DFT results

r²SCAN run on rhombohedral titanium nitride Ti3N [R-3c], point defect Sn(Ti), 1 in every 24 substituted finished: cell length a = 5.144 Å, lattice parameter c = 14.50 Å, average of the 2 shortest interatomic distances from the doping site = 2.461 Å, change in average atomic volume = 1.053 %
SevenNet-0 (machine-learned potential) run on orthorhombic Ru-Co-Pt-Al compound RuCo2PtAl4 [Cmmm], point defect Al(Ru)×, vs. pure elements, 32 atoms/cell finished: E_form = 0.95 eV
HSE06 run on orthorhombic AgYSrSTe2 [Cmcm], (010) surface, t_film = 14.3 Å finished: EA = 2.20 eV
r2SCAN+SOC run on rhombohedral Zr2Hf2C3O [R-3m], point defect V(C)× (next to 6 Hf), vs. pure elements, 32 atoms/cell (remark: doubtful: it includes the strain energy of another functional's geometry) finished: E_form = 1.72 eV
r²SCAN run on lanthanum iridium germanide LaIrGe, (001) slab, around 10 Å in thickness, indices relative to the ordered structure's axes, outermost La exchanged for Y finished: electronic DOS in a window of about ±0.2 eV centered on the Fermi energy = 0.515 states/eV per atom
PBEsol run on tetragonal nickel aluminum oxide NiAl2O4 [I41/amd], point defect Au(Ni), 1 in every 4 substituted finished: electronic DOS in a window of about ±0.4 eV centered on the Fermi energy = 0.399 states/eV per atom, spin polarization ratio near the Fermi energy = -77.41 %, M_tot per cell = 6.983 μB, maximum local spin moment = 1.641 μB
r²SCAN run on tetragonal Zr2N2O [I4/mmm], (101) surface, t_film = 7.5 Å finished: valence band maximum below the vacuum level = 5.09 eV
r²SCAN run on monoclinic MnN4H8Cl2 [C2/m] finished: maximum local spin moment = 4.444 μB
TPSS run on tetragonal Ni-Al compound NiAl5 [I4/mcm], point defect V(Ni)×, supercell of 48 atoms finished: electronic DOS in a window of about ±0.4 eV centered on the Fermi energy = 0.311 states/eV per atom
PBEsol run on orthorhombic Ga3BP4 [Amm2] finished: K_0 = 88 GPa
HSE06 run on monoclinic palladium platinum sulfide Pd3PtS8 [C2/m] (remark: doubtful: it includes the strain energy of another functional's geometry) finished: enthalpy of mixing ΔH_mix from the Pnnm end members PtS2 and PdS2 = 5.760 meV per atom
HSE12 run on rhombohedral strontium molybdenum carbide SrMo17C18 [R3m] finished: electronic DOS in a window of about ±0.4 eV centered on the Fermi energy = 0.267 states/eV per atom
SevenNet-0 (machine-learned potential) run on tetragonal Pd-Au-Ag compound PdAu4Ag5 [P4/mmm], point defect V(Ag)× (site 2 of 3), vs. pure elements, 40 atoms/cell finished: E_form = 0.94 eV
HSEsol run on tetragonal Al2CO [I-42d], (110) surface, t_film = 7.8 Å (remark: doubtful: it includes the strain energy of another functional's geometry) finished: surface energy γ = 2.13 J/m²
LDA run on D022 TaAl3 [I4/mmm], Nb substituting for Ta, 1 in 9 (remark: doubtful: it includes the strain energy of another functional's geometry) finished: energy of substitution = -0.42 eV
r²SCAN run on trigonal AlCuPdY3Mg3 [P3] finished: cell length a = 7.559 Å, lattice parameter c = 4.046 Å
r²SCAN run on trigonal NaKPH [P3m1], (11-20) surface, t_film = 7.4 Å finished: theoretical min. direct gap = 0.930 eV
MS-B86bl run on monoclinic zirconium titanium oxide ZrTi2O6 [C2], point defect V(Zr)×, supercell of 36 atoms finished: M_tot per cell = 2 μB, maximum local spin moment = 0.420 μB
HSE06 run on cubic niobium rhodium antimonide NbRhSb [F-43m], (110) surface, t_film = 4.3 Å finished: valence band maximum below the vacuum level = 4.51 eV
SevenNet-0 (machine-learned potential) run on triclinic LaSeO3F [P-1] (remark: without LO-TO splitting) finished: top zone-centre optical mode = 791 cm⁻¹
PBEsol run on FeCo2Pt [I-4m2] finished: electronic DOS in a window of about ±0.2 eV centered on the Fermi energy = 0.923 states/eV per atom, average band velocity magnitude at E_F = 3.169 10⁵ m/s, spin polarization ratio near the Fermi energy = -49.57 %, G_H = 103.9 GPa, Young's modulus E in the Hill approximation = 271.2 GPa, c11 = 302.0 GPa
r2SCAN+rVV10 run on tetragonal francium tin iodide Fr2SnI4 [I4/mmm] (remark: doubtful: it includes the strain energy of another functional's geometry) finished: formation enthalpy = -1.43 eV atom⁻¹
r2SCAN+SOC run on monoclinic Li-La-Au-Zn compound LiLaAu2Zn2 [C2/m] finished: electronic DOS in a window of about ±0.4 eV centered on the Fermi energy = 0.497 states/eV per atom
r²SCAN run on orthorhombic Al6Cu4PtIrCo4 [Fmm2] (remark: doubtful: it includes the strain energy of another functional's geometry) finished: formation enthalpy = -0.34 eV atom⁻¹